Task: estimate the DFT-PBEsol result for site-exchange disorder in Al2Y (space group Fd-3m) (S_LRO = 0.01, versus 1 for the ordered crystal and 0 for random site occupancy) (remark: the lattice partly rebuilt itself on relaxing; a cell changed shape, which a film might not allow).
Answer: typical distance from Y to the nearest Y 3.39 Å, typical distance from Y to the nearest Al 2.96 Å and typical distance from Al to the nearest Al 2.65 Å